According to HSE06, GaBaF$_{5}$ (space group P2$_{1}$2$_{1}$2$_{1}$, #19) has a calculated E$_{gap}$ of 8.54 eV.

At the r²SCAN level, AlRb$_{2}$H$_{4}$F (space group P4/mmm, #123) shows a calculated E$_{gap}$ of 2.38 eV.